Computed values

WC/HfO₂ (3 nm)/SiO₂ (0.5 nm) with 2 Y in the cap plane and 2 Ta in the contact plane
functional: PBEsol interface line-up with HSE06 oxide band edges
EWF: 4.80 eV